DFT results

At the rev-vdW-DF2 level, Al(CH3)2Cl/Ag(111) (clean surface) (coverage 0.87 per nm², intact) (remark: the same calculation in r2SCAN+rVV10 missed its lab check) shows an adsorption energy relative to ½ [AlMe2Cl]2 of -0.13 eV. According to r2SCAN+rVV10, a slab model of the orthorhombic Pca21 HfO<sub>2</sub> (101) surface (free-standing, 8 cation layers) (polar axis c, with 4 H2O taken up on each face and 1 × (H⁺ taken off on the positive face and H⁺ added on the negative face) per 36 Å² cell) (remark: not checked against measurements; some molecules are loosely bound and turn easily; sensitive to the arrangement of H) has a vacuum level offset ΔE<sub>vac</sub> (positive polar face minus negative polar face) of 1.59 eV and an IE shift vs. bare film (from bulk E<sub>v</sub>, avg. of both faces) of -1.06 eV. At the HSE level, a Si atom (bonded to 3 O at 1.62 to 1.63 Å and 1 C at 1.87 Å; 0.5 Å into the amorphous SiO2 from the interface) in a stack of SiO2 on 4H-SiC(1-100) (remark: one small model of the interface) shows an IAO partial charge on Si in the ground state of 1.65 e. According to rev-vdW-DF2, cyclo[CH(SiCl<sub>2</sub>)CHCHCHCH](ads) → C5H5(ads) + SiCl<sub>2</sub>(ads) over Ni/Si-terminated NiSi (111) (remark: the barrier may be too low, as DFT didn't follow the whole path) has a d<sub>TS</sub>(Si-C), breaking bond of 2.60 Å, an imaginary frequency of the transition state (magnitude, rigid slab) of 21 cm-1, a net charge on the adsorbate at the saddle point (Bader partitioning) of -1.50 e and a ZPE difference between transition state and initial state of 0.01 eV. According to DD-r2SCAN, the nitrogen-vacancy pair (NO–VO) in rutile SnO<sub>2</sub> (in its lowest form at each charge) (remark: not checked against measurements) has a lowest of the three principal elastic dipole components, charge +1, Fermi level pinned to the VBM (positive = lattice dilation) of -2.3 eV, a middle of the three eigenvalues of the elastic dipole P, charge state q = +1, Fermi level pinned at the VBM, P > 0 for expansion of 7.3 eV and a highest principal component of the elastic dipole tensor, P<sub>max</sub> (charge state +1, Fermi level at the valence band maximum, positive for expansion of the host) of 9.1 eV. At the scalar-relativistic Hartree-Fock level, an isolated P⁰–Ni⁰ atom pair (lowest electronic state found, spin-unrestricted) (remark: unlike r2SCAN's) shows a number of unpaired electrons (n<sub>α</sub> − n<sub>β</sub>) at r = 0.35 Å of 3, a number of unpaired electrons (n<sub>α</sub> − n<sub>β</sub>) at r = 0.7 Å of 3, a number of unpaired electrons (n<sub>α</sub> − n<sub>β</sub>) at r = 1.4 Å of 3, a number of unpaired electrons (n<sub>α</sub> − n<sub>β</sub>) at r = 1.5 Å of 3, a number of unpaired electrons (n<sub>α</sub> − n<sub>β</sub>) at r = 1.6 Å of 3 and a number of unpaired electrons (n<sub>α</sub> − n<sub>β</sub>) at r = 1.8 Å of 3. According to ωB97M-V//ωB97X-D3(BJ), the gas-phase dissociation Cu(NH2)(acac)⁺ → Cu(NH2) + acac⁺ (rearranged) (acac: acetylacetonato) (remark: not checked against measurements; a ground state's spin is unsure; spin-contaminated) has a dissociation energy at 0 K of 3.50 eV. According to r2SCAN ΔSCF on r2SCAN+rVV10 geometries, a C atom (in C11H20O2; bonded to 2 C and O) of reacted 2,2,6,6-tetramethyl-3,5-heptanedione (enol) (turned into C12H23O2 (with CH3 from the slab, on Si)) on am-SiO<sub>2</sub> with a surface concentration of 4.1 Si-CH<sub>3</sub> moieties per nm² (coverage 0.34 per nm²) (remark: its lab check passed, but had no case like this; one small patch, and a learned potential made the glass; other products may be lower) has a BE(C 1s) relative to E<sub>vac</sub> of the surface prior to adsorption (single-line experimental calibration) of 290.56 eV. According to r2SCAN+rVV10 on rev-vdW-DF2 geometries, an ordered monolayer of the amine C8H19N (R-NH2 → RNH2*, R = octyl) on bare Cu(111) (3.64 molecules per nm², 1 per cell) (remark: this kind of calculation missed its lab check; such changes were mostly too negative) has a work function shift relative to the uncoated surface of -2.49 eV. At the PBE0-D3(BJ) level, the gas-phase reaction InH2(NHMe) → InH + MeNH2 (remark: not checked against measurements) shows a one-step enthalpy of the transition state relative to the reactants at 298 K of 190.0 kJ mol⁻¹ and a molar entropy of activation for one step at 298 K and 1 bar of 5 J/(mol K). According to RPBE//r2SCAN+rVV10, the reaction BuPO3H2 → PC4H11O2* + O* (BuPO3H2 = butylphosphonic acid) on clean Mo(110) (1.12 nm² cell) (remark: not checked against measurements) has a ΔE, separated reactants → adsorbed products, annealed surface of -1.59 eV. According to r2SCAN+rVV10, orthorhombic Pca2_1 Hf<sub>0.5</sub>Zr<sub>0.5</sub>O<sub>2</sub> with Y and Sc on 6.25% and 6.25% of the cation sites and compensating V_O on 3.12% of the O sites (stress-free, one quasi-random Hf14Zr14Y2Sc2O62 cell) (remark: the polar phase is strongly distorted) has a mean Born effective charge on Y atoms of 3.94 e, a mean Born effective charge on Hf atoms of 5.19 e, a mean Born effective charge on Zr atoms of 5.31 e, a mean Born effective charge on Sc atoms of 3.89 e and a mean Born effective charge on O atoms of -2.62 e. At the RPBE//rev-vdW-DF2 level, Al(CH<sub>3</sub>)<sub>3</sub>_ad → Al(CH<sub>3</sub>)<sub>2</sub>_ad + CH<sub>3</sub>_ad on CuAl<sub>2</sub>(001) (θ phase, Al-terminated, 2.2 preadsorbed acac/nm²) (1.83 nm² cell, acac: acetylacetonate) (remark: the layer has a lower arrangement that the search missed; the layer rearranges into a higher form than its reference, and a lower one may exist; the barrier may be too low, as DFT didn't follow the whole path; getting through the layer probably has a higher barrier; the reactant is unbound in this method, so this means little) shows an activation barrier relative to the adsorbed reactant of 1.52 eV. According to transition-state theory on rev-vdW-DF2//r2SCAN+rVV10, the reaction O-H* + Mo(PhEt)2 → O-Mo(PhEt)(PhEt·H)* (Mo(PhEt)2 = bis(ethylbenzene)molybdenum) at a full inhibitor layer of bis(dimethylamino)dimethylsilane (bound by SiMe2(NMe2)2 + H* → SiC4H12N* + C2H7N; 1.8 per nm²), less one molecule per cell, on OH-terminated amorphous Al<sub>2</sub>O<sub>3</sub> (7.2 OH nm⁻²) (1.11 nm² cell, gas at 10 Pa) (remark: not checked against measurements; an unconfirmed saddle; one patch of a glass that a learned potential made; the slab has a lower form; with estimated vibrations) has a log10 of the reverse rate constant in s⁻¹ at 250 °C of 9.8. According to r2SCAN+rVV10, the etch step (*Si)2(*SiH)SiH + H2(g) → (*Si)2SiH2 + *SiH2 (H2 breaking the Si-Si dimer bond) on silicon (100)-(2×1) with a single hydrogen on each dimer atom (1.18 nm² cell) has a length of the new Si-H bond in the product (shorter of two) of 1.49 Å and a length of the new Si-H bond in the product (longer of two) of 1.49 Å. At the r2SCAN+rVV10 level, β-Si<sub>3</sub>N<sub>4</sub>(0001) with 6.0 NH<sub>2</sub> per nm² and 6.0 NH per nm², after exchanging 4.0 NH<sub>2</sub> per nm² for F (1.50 nm² cell) (remark: from a provisional projection) shows a pre-modification mean ICOHP of the back bonds to N that survive, at surface Si that becomes bonded to 1 added F of -8.21 eV and an ICOHP_avg,after of retained Si–N back bonds for surface Si coordinated by 1 added F of -8.42 eV.